Relaxed structures from a DFT study of Bi on Si's site next to a vacancy of Si in Si (Fd-3m)

They can include metastable forms and reference structures, such as a clean host or a free molecule. Learned potentials proposed many of the starting structures, and made any amorphous part.

A periodic cell (BiSi254, charge -1), relaxed in HSE06:
255
Lattice="-10.8781 10.8781 10.8781 10.8781 -10.8781 10.8781 10.8781 10.8781 -10.8781" pbc="T T T"
Si 10.875 10.879 -10.877
Si 12.234 9.518 -6.801
Si 9.505 12.243 -6.808
Si 10.861 10.88 -5.456
Si 5.437 5.443 -5.427
Si 10.878 5.44 -5.437
Si 8.155 8.158 -5.44
Si 5.438 10.88 -5.437
Si 4.076 4.075 -4.077
Si 9.519 4.08 -4.076
Si 6.799 6.802 -4.072
Si 12.24 6.802 -4.079
Si 4.078 9.518 -4.079
Si 9.515 9.519 -4.084
Si 6.8 12.24 -4.078
Si 4.08 14.958 -4.075
Si 5.441 2.722 -2.715
Si 10.882 2.726 -2.714
Si 16.319 2.725 -2.717
Si 2.719 5.438 -2.717
Si 8.164 5.444 -2.714
Si 13.604 5.443 -2.722
Si 5.439 8.162 -2.715
Si 10.882 8.166 -2.722
Si 2.717 10.878 -2.719
Si 8.163 10.881 -2.717
Si 5.438 13.596 -2.716
Si 2.717 16.314 -2.714
Si 4.08 1.359 -1.358
Si 9.521 1.362 -1.356
Si 14.958 1.364 -1.358
Si 1.362 4.074 -1.358
Si 6.801 4.083 -1.356
Si 12.244 4.09 -1.356
Si 4.078 6.8 -1.358
Si 9.528 6.805 -1.356
Si 6.802 9.519 -1.358
Si 4.078 12.235 -1.358
Si 1.357 14.954 -1.356
Si 5.44 0.001 0.002
Si 10.881 0.002 0.003
Si 16.315 0.002 0
Si 2.721 2.717 0.002
Si 8.163 2.725 0.003
Si 13.602 2.727 0.003
Si 0.003 5.43 0.001
Si 5.44 5.443 0.003
Si 10.894 5.456 0.009
Si 2.716 8.159 0.001
Si 8.165 8.163 0.003
Si 5.44 10.877 0
Si 2.716 13.593 0.003
Si 5.439 16.315 0.001
Si 2.717 19.035 0.001
Si 4.078 -1.36 1.36
Si 9.521 -1.36 1.36
Si 14.958 -1.36 1.359
Si 20.392 -1.36 1.36
Si 1.353 1.365 1.361
Si 6.801 1.362 1.36
Si 12.241 1.364 1.361
Si 17.67 1.366 1.358
Si 4.078 4.082 1.36
Si 9.526 4.087 1.359
Si 14.957 4.094 1.361
Si 1.353 6.802 1.36
Si 6.802 6.803 1.361
Si 12.265 6.826 1.365
Si 4.078 9.519 1.359
Si 9.532 9.518 1.361
Si 1.355 12.234 1.362
Si 6.804 12.232 1.358
Si 4.079 14.954 1.36
Si 1.356 17.674 1.359
Si 16.314 -2.722 2.721
Si 2.716 0.002 2.718
Si 8.161 0.001 2.719
Si 13.602 0.002 2.718
Si 19.027 0.002 2.714
Si -0.012 2.73 2.716
Si 5.439 2.722 2.719
Si 10.882 2.725 2.721
Si 16.314 2.729 2.72
Si 2.716 5.444 2.718
Si 8.164 5.443 2.721
Si 13.608 5.456 2.731
Si -0.011 8.161 2.719
Si 5.441 8.163 2.718
Si 10.894 8.169 2.731
Si -2.724 10.869 2.747
Si 2.716 10.875 2.721
Si 8.167 10.876 2.72
Si -0.008 13.592 2.723
Si 5.44 13.589 2.714
Si 2.717 16.314 2.719
Si -0.003 19.035 2.719
Si 6.8 -1.361 4.077
Si 12.244 -1.36 4.074
Si 17.673 -1.359 4.078
Si 4.077 1.362 4.077
Si 9.521 1.362 4.077
Si 14.958 1.364 4.08
Si 1.354 4.085 4.076
Si 6.8 4.083 4.077
Si 12.242 4.088 4.078
Si -1.376 6.804 4.079
Si 4.078 6.805 4.074
Si 9.526 6.804 4.078
Si 1.354 9.517 4.081
Si 6.803 9.52 4.08
Si -1.357 12.231 4.093
Si 4.079 12.234 4.078
Si 6.803 14.944 4.07
Si -4.087 14.961 4.093
Si 1.356 14.955 4.079
Si -1.363 17.674 4.079
Si 4.078 17.674 4.077
Si 2.721 -2.717 5.437
Si 8.162 -2.724 5.433
Si 13.597 -2.722 5.44
Si 5.437 -0.001 5.435
Si 10.885 -0.002 5.431
Si -2.726 2.727 5.435
Si 2.714 2.724 5.433
Si 8.158 2.72 5.438
Si 13.597 2.724 5.441
Si -0.009 5.444 5.436
Si 5.437 5.447 5.431
Si 10.879 5.441 5.443
Si 16.307 5.447 5.441
Si -2.734 8.169 5.435
Si 2.716 8.158 5.44
Si 8.162 8.158 5.441
Si 13.591 8.153 5.446
Si -5.436 10.882 5.441
Si 5.441 10.878 5.441
Si 10.885 10.868 5.441
Si -2.721 13.597 5.445
Si 2.718 13.594 5.438
Si 5.441 16.301 5.422
Si 0.003 10.877 5.451
Si 6.8 -4.099 6.775
Si 12.235 -4.082 6.8
Si 4.08 -1.359 6.799
Si 9.525 -1.36 6.788
Si 1.34 1.361 6.775
Si 6.798 1.359 6.793
Si 12.237 1.361 6.798
Si -1.363 4.081 6.799
Si 4.078 4.087 6.788
Si 9.518 4.079 6.799
Si -4.083 6.801 6.798
Si 1.356 6.797 6.8
Si 6.799 6.798 6.798
Si 12.237 6.799 6.807
Si -1.365 9.516 6.801
Si 4.079 9.518 6.8
Si 9.518 9.52 6.804
Si -4.081 12.237 6.806
Si 1.363 12.239 6.806
Si 6.801 12.24 6.801
Si 4.08 14.955 6.794
Si 5.454 -2.739 8.131
Si 2.699 0.015 8.131
Si 8.167 -0.001 8.142
Si 5.438 2.729 8.142
Si 8.159 -5.44 8.157
Si 10.872 -2.723 8.161
Si -0.002 2.72 8.157
Si 10.873 2.717 8.161
Si -2.724 5.442 8.158
Si 2.716 5.434 8.161
Si 8.155 5.435 8.161
Si -5.442 8.16 8.16
Si -0.002 8.159 8.161
Si 5.438 8.156 8.16
Si 10.874 8.157 8.164
Si -8.157 10.876 8.16
Si -2.718 10.881 8.163
Si 2.722 10.879 8.163
Si 8.156 10.877 8.162
Si 9.515 -9.516 9.521
Si 6.794 -6.788 9.525
Si 4.088 -4.069 9.516
Si 9.522 -4.09 9.527
Si 1.369 -1.351 9.517
Si 6.849 -1.41 9.458
Si 12.233 -1.36 9.519
Si -1.349 1.356 9.525
Si 4.028 1.411 9.458
Si 9.513 1.354 9.519
Si -4.077 4.077 9.521
Si 1.348 4.083 9.527
Si 6.793 4.075 9.519
Si -6.799 6.798 9.52
Si -1.366 6.802 9.52
Si 4.078 6.795 9.519
Si 9.514 6.796 9.522
Si -9.52 9.519 9.52
Si -4.081 9.519 9.52
Si 1.36 9.518 9.52
Si 6.796 9.518 9.521
Si 8.155 -8.153 10.878
Si 5.443 -5.417 10.889
Si 2.73 -2.708 10.862
Si 8.152 -2.74 10.879
Si 0.021 0.005 10.889
Si 10.871 -0.005 10.882
Si -2.714 2.717 10.878
Si 2.699 2.713 10.88
Si 8.142 2.703 10.879
Si -0.01 5.443 10.879
Si 5.433 5.432 10.882
Si 10.872 5.433 10.882
Si -2.722 8.161 10.88
Si 2.719 8.156 10.879
Si 8.154 8.156 10.881
Bi 5.056 -0.383 11.194
Si 9.5 -6.782 12.242
Si 9.501 -1.36 12.238
Si -1.343 4.062 12.242
Si 4.078 4.062 12.238
Si 9.507 4.069 12.237
Si -4.075 6.793 12.239
Si 1.362 6.793 12.238
Si 6.795 6.794 12.24
Si 6.729 -4.008 12.275
Si 1.431 1.29 12.275
Si 6.814 1.376 12.292
Si 8.125 -5.406 13.586
Si 5.294 -2.602 13.56
Si 2.837 -0.146 13.56
Si 0.033 2.686 13.586
Si 5.43 2.715 13.625
Si -2.71 5.428 13.594
Si 2.722 5.428 13.597
Si 8.152 5.432 13.601
Si -5.438 8.155 13.596
Si 0.004 8.156 13.596
Si 6.759 -1.38 14.945
Si 4.058 1.321 14.945
Si 6.792 -6.784 14.957
Si 4.093 -4.053 14.956
Si 1.385 -1.345 14.956
Si -1.346 1.354 14.957
Si 1.365 4.064 14.957
Si -1.355 6.793 14.954
Si 4.077 6.794 14.959
Si -2.712 2.713 16.313
Si 2.729 2.705 16.314
Si 0.004 5.431 16.314
Si 4.079 -1.36 17.675
Si 1.361 1.357 17.676
Si -1.359 4.076 17.677
Si 0.002 2.716 19.036

A periodic cell (BiSi254, charge -1, net moment 2 μB), relaxed in HSE06:
255
Lattice="-10.8781 10.8781 10.8781 10.8781 -10.8781 10.8781 10.8781 10.8781 -10.8781" pbc="T T T"
Si 9.517 9.518 -9.518
Si 10.878 8.159 -8.157
Si 9.519 6.798 -6.795
Si 6.799 9.518 -6.796
Si 9.509 12.239 -6.804
Si 5.439 5.447 -5.427
Si 10.881 5.443 -5.432
Si 8.161 8.16 -5.433
Si 5.438 10.879 -5.439
Si 10.865 10.879 -5.447
Si 9.519 4.08 -4.076
Si 14.955 4.086 -4.071
Si 6.8 6.804 -4.07
Si 12.241 6.803 -4.067
Si 4.079 9.518 -4.079
Si 9.524 9.517 -4.071
Si 6.799 12.239 -4.079
Si 4.08 14.957 -4.079
Si 10.882 2.725 -2.714
Si 16.318 2.722 -2.719
Si 8.163 5.443 -2.714
Si 13.608 5.457 -2.7
Si 5.439 8.162 -2.714
Si 10.896 8.17 -2.7
Si 2.718 10.877 -2.718
Si 8.16 10.88 -2.719
Si 5.437 13.597 -2.718
Si 2.718 16.316 -2.72
Si 9.518 1.361 -1.36
Si 14.958 1.362 -1.357
Si 1.364 4.071 -1.361
Si 6.799 4.079 -1.36
Si 12.241 4.088 -1.355
Si 4.078 6.797 -1.36
Si 9.527 6.802 -1.355
Si 1.357 9.517 -1.359
Si 6.801 9.52 -1.357
Si 4.078 12.237 -1.358
Si 1.36 14.958 -1.359
Si -0.001 0 -0.001
Si 5.438 0 -0.001
Si 10.877 0.001 0.001
Si 16.316 0.001 0
Si 2.723 2.715 0
Si 8.157 2.719 0.001
Si 13.599 2.725 0.003
Si 0.007 5.427 0
Si 5.439 5.439 0.001
Si 10.883 5.444 0.01
Si 2.718 8.157 0
Si 8.163 8.161 0.003
Si -0.003 10.875 0.003
Si 5.439 10.878 0
Si 2.718 13.597 0.001
Si 0.005 16.323 0.002
Si 4.08 -1.359 1.361
Si 9.517 -1.36 1.36
Si 14.958 -1.361 1.359
Si 1.357 1.361 1.361
Si 6.797 1.359 1.36
Si 12.238 1.362 1.359
Si 17.674 1.362 1.359
Si 4.078 4.079 1.36
Si 9.518 4.079 1.359
Si 14.956 4.089 1.361
Si 1.356 6.798 1.361
Si 6.8 6.8 1.359
Si 12.251 6.812 1.355
Si 4.078 9.519 1.359
Si 9.528 9.518 1.361
Si 1.357 12.237 1.362
Si 6.801 12.235 1.359
Si -1.354 14.964 1.36
Si 4.079 14.957 1.36
Si 1.364 17.681 1.361
Si 5.438 -2.721 2.721
Si 10.878 -2.721 2.72
Si 16.317 -2.721 2.722
Si 2.717 0 2.721
Si 8.157 -0.001 2.721
Si 13.6 0.001 2.717
Si 19.031 0 2.716
Si -0.006 2.723 2.719
Si 5.437 2.718 2.721
Si 10.877 2.72 2.72
Si 16.314 2.725 2.717
Si 2.717 5.44 2.72
Si 8.158 5.438 2.72
Si 13.593 5.445 2.724
Si -0.007 8.161 2.717
Si 5.439 8.161 2.717
Si 10.884 8.154 2.724
Si -2.715 10.881 2.74
Si 2.718 10.878 2.722
Si 8.163 10.876 2.717
Si -0.003 13.597 2.724
Si 5.439 13.593 2.716
Si -2.721 16.316 2.724
Si 2.719 16.318 2.722
Si 4.078 -4.08 4.083
Si 14.956 -4.082 4.08
Si 1.359 -1.36 4.083
Si 6.798 -1.362 4.082
Si 12.241 -1.36 4.075
Si 4.077 1.359 4.082
Si 9.518 1.359 4.079
Si 14.958 1.362 4.079
Si 1.356 4.08 4.08
Si 6.798 4.08 4.079
Si 12.238 4.08 4.079
Si -1.372 6.803 4.075
Si 4.078 6.803 4.075
Si 9.518 6.8 4.079
Si 1.356 9.518 4.08
Si 6.8 9.519 4.079
Si -1.351 12.233 4.094
Si 4.078 12.239 4.082
Si 6.8 14.949 4.075
Si -4.085 14.968 4.094
Si 1.359 14.958 4.083
Si 2.721 -2.717 5.446
Si 8.157 -2.724 5.441
Si 13.597 -2.721 5.439
Si 5.435 -0.003 5.442
Si 10.883 -0.002 5.434
Si -2.725 2.725 5.435
Si 2.715 2.719 5.441
Si 8.157 2.719 5.44
Si 13.596 2.72 5.44
Si -0.008 5.443 5.436
Si 5.436 5.445 5.434
Si 10.877 5.439 5.44
Si 16.307 5.444 5.434
Si -2.739 8.17 5.421
Si 2.717 8.159 5.439
Si 8.158 8.158 5.44
Si 13.593 8.154 5.433
Si 5.439 10.878 5.439
Si 10.883 10.868 5.434
Si -2.72 13.598 5.442
Si 2.72 13.601 5.445
Si 5.439 16.305 5.431
Si 0.007 10.879 5.451
Si 6.793 -4.094 6.79
Si 12.237 -4.082 6.798
Si 4.08 -1.359 6.811
Si 9.524 -1.36 6.793
Si 1.345 1.355 6.79
Si 6.797 1.359 6.798
Si 12.238 1.359 6.799
Si -1.363 4.08 6.798
Si 4.079 4.086 6.793
Si 9.518 4.079 6.799
Si -4.084 6.802 6.79
Si 1.356 6.798 6.798
Si 6.798 6.799 6.798
Si 12.238 6.8 6.798
Si -1.368 9.517 6.792
Si 4.078 9.518 6.799
Si 9.518 9.52 6.799
Si -4.084 12.234 6.794
Si 1.364 12.24 6.808
Si 6.799 12.238 6.799
Si 8.167 0.001 8.149
Si 5.44 2.73 8.149
Si 8.158 -5.442 8.158
Si 13.598 -5.444 8.156
Si 5.441 -2.74 8.154
Si 10.876 -2.724 8.16
Si 2.698 0.002 8.154
Si -0.004 2.72 8.158
Si 10.877 2.719 8.16
Si -2.726 5.443 8.153
Si 2.715 5.437 8.16
Si 8.157 5.439 8.159
Si -5.442 8.161 8.154
Si -0.006 8.16 8.156
Si 5.437 8.157 8.16
Si 10.877 8.158 8.158
Si -2.721 10.88 8.156
Si 2.723 10.879 8.164
Si 8.157 10.877 8.16
Si -5.438 13.597 8.156
Si 9.518 -9.518 9.518
Si 6.795 -6.794 9.522
Si 9.527 -4.094 9.524
Si 6.85 -1.409 9.467
Si -1.355 1.356 9.522
Si 4.03 1.412 9.467
Si 9.519 1.359 9.52
Si -4.079 4.079 9.517
Si 1.345 4.089 9.523
Si 6.797 4.081 9.519
Si -6.799 6.8 9.517
Si -1.369 6.804 9.517
Si 4.077 6.797 9.519
Si 9.518 6.799 9.519
Si -9.518 9.519 9.517
Si -4.083 9.52 9.516
Si 1.357 9.518 9.518
Si 6.797 9.518 9.52
Si -6.798 12.235 9.516
Si 4.064 -4.042 9.561
Si 1.397 -1.375 9.561
Si 8.157 -8.156 10.877
Si 5.438 -5.426 10.879
Si 8.163 -2.74 10.876
Si 0.013 -0.001 10.879
Si -2.718 2.719 10.877
Si 2.698 2.725 10.875
Si 8.168 2.73 10.877
Si -5.44 5.439 10.877
Si -0.013 5.447 10.878
Si 5.435 5.437 10.882
Si -8.157 8.161 10.877
Si -2.725 8.162 10.878
Si 2.717 8.157 10.878
Si 8.157 8.157 10.88
Si 2.777 -2.663 10.987
Bi 5.099 -0.339 11.219
Si 9.51 -6.793 12.24
Si 9.506 -1.359 12.237
Si -1.354 4.072 12.24
Si 4.08 4.068 12.237
Si -4.079 6.797 12.239
Si 1.359 6.796 12.239
Si 6.798 6.797 12.24
Si 6.757 -4.043 12.253
Si 1.395 1.319 12.252
Si 6.851 1.412 12.287
Si 5.331 -2.664 13.541
Si 2.773 -0.104 13.543
Si 8.139 -5.421 13.587
Si 0.017 2.701 13.587
Si 5.442 2.725 13.618
Si -2.717 5.434 13.597
Si 2.721 5.433 13.596
Si 4.084 -4.066 14.944
Si 1.372 -1.355 14.944
Si 6.756 -1.375 14.92
Si 4.065 1.319 14.921
Si 6.794 -6.79 14.954
Si -1.351 1.355 14.954
Si 1.363 4.068 14.954
Si -1.36 6.796 14.958
Si 5.438 -0.001 16.304
Si -2.715 2.714 16.313
Si 2.73 2.701 16.3
Si 0.003 5.432 16.314
Si 4.078 -1.361 17.667
Si 1.363 1.355 17.668
Si -1.359 4.076 17.676
Si 4.077 4.072 17.671
Si 2.721 -0.002 19.032
Si 0.004 2.714 19.032

A periodic cell (BiSi254, charge +1, net moment 2 μB), relaxed in DD-r2SCAN (8.5% exact exchange):
255
Lattice="-10.8755 10.8755 10.8755 10.8755 -10.8755 10.8755 10.8755 10.8755 -10.8755" pbc="T T T"
Si 9.515 9.516 -9.517
Si 10.876 8.158 -8.159
Si 9.519 6.802 -6.797
Si 9.506 12.236 -6.806
Si 10.86 10.874 -5.452
Si 10.875 5.438 -5.438
Si 5.437 5.456 -5.424
Si 8.15 8.157 -5.443
Si 13.591 8.155 -5.441
Si 8.152 13.594 -5.439
Si 4.088 4.08 -4.077
Si 9.52 4.082 -4.072
Si 6.798 6.808 -4.068
Si 12.234 6.797 -4.079
Si 4.076 9.519 -4.077
Si 9.505 9.518 -4.088
Si 6.793 12.236 -4.08
Si 5.44 2.719 -2.713
Si 10.876 2.718 -2.715
Si 8.156 5.439 -2.716
Si 13.588 5.43 -2.723
Si 5.435 8.163 -2.714
Si 10.859 8.152 -2.733
Si 2.717 10.877 -2.719
Si 8.151 10.875 -2.723
Si 5.436 13.595 -2.72
Si 2.717 16.311 -2.719
Si 4.079 1.36 -1.356
Si 9.517 1.361 -1.356
Si 14.956 1.359 -1.358
Si 1.365 4.071 -1.361
Si 6.798 4.08 -1.355
Si 12.236 4.077 -1.356
Si 17.672 4.076 -1.36
Si 4.08 6.796 -1.36
Si 9.516 6.798 -1.357
Si 14.95 6.79 -1.361
Si 1.36 9.516 -1.359
Si 6.795 9.52 -1.357
Si 12.218 9.519 -1.383
Si 4.076 12.236 -1.359
Si 9.507 12.241 -1.369
Si 6.793 14.956 -1.361
Si 4.075 17.671 -1.359
Si 1.358 20.389 -1.358
Si 0 -0.001 0
Si 5.436 0 0.003
Si 10.876 0.001 0.003
Si 2.721 2.716 0.003
Si 8.157 2.719 0.001
Si 13.594 2.717 0.001
Si 0.007 5.428 0.004
Si 5.437 5.437 0.002
Si 10.878 5.44 -0.001
Si 16.311 5.437 0.002
Si 2.718 8.154 -0.001
Si 8.152 8.154 -0.001
Si 13.56 8.151 -0.049
Si 0.002 10.873 0.004
Si 5.434 10.876 0.001
Si 10.858 10.869 -0.017
Si 2.717 13.595 -0.001
Si 8.15 13.594 -0.003
Si 5.435 16.313 0
Si 2.716 19.029 0.001
Si 9.514 -1.357 1.361
Si 14.952 -1.358 1.36
Si 1.36 1.357 1.359
Si 6.796 1.36 1.361
Si 12.233 1.36 1.362
Si 17.671 1.359 1.356
Si -1.357 4.072 1.358
Si 4.079 4.078 1.361
Si 9.517 4.078 1.362
Si 14.954 4.075 1.359
Si 1.361 6.796 1.36
Si 6.796 6.796 1.362
Si 12.249 6.806 1.354
Si -1.356 9.518 1.366
Si 4.078 9.513 1.36
Si 9.509 9.517 1.356
Si 1.36 12.236 1.36
Si 6.793 12.235 1.358
Si 4.076 14.954 1.359
Si 1.354 17.669 1.36
Si 5.438 -2.721 2.719
Si 10.873 -2.714 2.721
Si 16.311 -2.716 2.718
Si 2.72 -0.002 2.719
Si 8.156 0.002 2.72
Si 13.589 0.001 2.723
Si 19.027 -0.001 2.713
Si 0.001 2.715 2.72
Si 5.438 2.719 2.72
Si 10.875 2.72 2.722
Si 16.311 2.717 2.718
Si -2.715 5.43 2.724
Si 2.719 5.438 2.719
Si 8.156 5.435 2.72
Si 13.599 5.441 2.714
Si 0.002 8.155 2.722
Si 5.436 8.153 2.721
Si 10.87 8.151 2.703
Si 2.718 10.874 2.717
Si 8.15 10.872 2.716
Si 0.003 13.596 2.721
Si 5.434 13.592 2.716
Si -2.715 16.322 2.719
Si 2.718 16.314 2.718
Si -2.688 10.881 2.753
Si 9.516 -4.078 4.077
Si 14.953 -4.072 4.081
Si 1.357 -1.359 4.076
Si 6.796 -1.359 4.077
Si 12.225 -1.357 4.087
Si 17.668 -1.357 4.076
Si 4.077 1.36 4.077
Si 9.512 1.36 4.083
Si 14.95 1.36 4.079
Si 1.358 4.081 4.076
Si 6.796 4.076 4.083
Si 12.237 4.082 4.076
Si 17.669 4.077 4.077
Si -1.36 6.797 4.078
Si 4.077 6.793 4.083
Si 9.517 6.795 4.078
Si -4.056 9.519 4.095
Si 1.361 9.517 4.08
Si 6.795 9.513 4.08
Si -1.335 12.242 4.102
Si 4.078 12.232 4.077
Si 9.517 12.227 4.07
Si 6.798 14.947 4.072
Si -4.066 14.985 4.104
Si 1.361 14.956 4.079
Si 10.874 -5.436 5.439
Si 8.152 -2.719 5.438
Si 13.592 -2.714 5.439
Si 5.433 -0.003 5.435
Si 16.31 0.001 5.437
Si 2.716 2.72 5.434
Si 8.152 2.717 5.445
Si 13.591 2.72 5.438
Si 0 5.438 5.437
Si 5.436 5.432 5.444
Si 10.876 5.436 5.437
Si 2.72 8.158 5.437
Si 8.156 8.152 5.435
Si 5.437 10.874 5.437
Si -2.713 13.6 5.444
Si 2.717 13.591 5.436
Si 8.157 13.592 5.436
Si 5.433 16.303 5.43
Si 10.861 0.002 5.452
Si -2.705 8.152 5.454
Si -5.422 10.869 5.454
Si 0.014 10.874 5.453
Si 6.8 -4.095 6.782
Si 12.236 -4.078 6.796
Si 4.071 -1.357 6.793
Si 9.496 -1.365 6.817
Si 1.336 1.367 6.772
Si 6.786 1.354 6.802
Si 12.23 1.36 6.801
Si -1.367 4.082 6.793
Si 4.073 4.07 6.806
Si 9.513 4.076 6.799
Si 14.951 4.078 6.796
Si -4.081 6.798 6.797
Si 1.358 6.802 6.794
Si 6.796 6.793 6.799
Si 12.235 6.795 6.795
Si -6.794 9.517 6.803
Si -1.35 9.518 6.808
Si 4.079 9.516 6.798
Si 9.53 9.506 6.783
Si -4.07 12.241 6.806
Si 1.368 12.236 6.807
Si 6.799 12.231 6.795
Si 4.079 14.947 6.794
Si 5.421 -2.745 8.136
Si 2.684 0.005 8.125
Si 8.167 10.876 8.145
Si 8.156 -5.442 8.157
Si 13.591 -5.439 8.156
Si 10.874 -2.719 8.161
Si 8.125 0.006 8.187
Si -0.007 2.724 8.15
Si 5.434 2.707 8.172
Si 10.868 2.717 8.16
Si -2.723 5.439 8.157
Si 2.718 5.446 8.152
Si 8.153 5.432 8.159
Si -5.437 8.154 8.161
Si 0.005 8.157 8.163
Si 5.439 8.157 8.155
Si 10.878 8.152 8.156
Si -8.154 10.872 8.163
Si -2.715 10.875 8.162
Si 2.724 10.875 8.161
Si 5.439 13.592 8.156
Si 9.53 -4.095 9.512
Si 6.81 -1.452 9.503
Si 3.995 1.383 9.486
Si 9.511 1.354 9.527
Si 1.333 4.11 9.503
Si 6.79 4.074 9.523
Si 12.23 4.076 9.517
Si -1.371 6.808 9.514
Si 4.077 6.802 9.515
Si 9.513 6.793 9.516
Si -4.082 9.52 9.518
Si 1.361 9.519 9.52
Si 6.803 9.515 9.509
Si 8.157 -8.159 10.874
Si 8.176 -2.745 10.891
Si 8.141 2.707 10.878
Si 2.696 2.765 10.856
Si 5.437 5.445 10.875
Si 10.869 5.432 10.877
Si -0.014 5.456 10.875
Si -2.724 8.163 10.878
Si 2.719 8.16 10.877
Si 8.158 8.157 10.873
Si 5.44 10.875 10.872
Bi 5.009 -0.377 11.304
Si 6.798 -4.086 12.238
Si 1.35 1.375 12.185
Si -1.362 4.08 12.225
Si 4.079 4.086 12.234
Si 9.507 4.07 12.24
Si -4.078 6.796 12.232
Si 1.356 6.804 12.235
Si 6.797 6.802 12.236
Si -6.798 9.513 12.235
Si 6.827 1.383 12.318
Si 5.487 -2.725 13.628
Si -0.005 2.725 13.603
Si 5.457 2.765 13.616
Si -2.719 5.436 13.597
Si 2.72 5.446 13.593
Si 2.662 0.12 13.651
Si 4.083 -4.07 14.94
Si 1.391 -1.393 14.922
Si 1.365 4.081 14.948
Si 4.128 1.375 14.963
Si -6.798 6.796 14.952
Si 5.438 -5.436 16.31
Si 2.735 -2.725 16.318
Si 0.018 0.007 16.294
Si 2.71 2.725 16.318
Si 1.368 1.352 17.672
Si -1.356 4.073 17.669
Si 0.001 2.716 19.031
Si -1.358 1.356 20.389
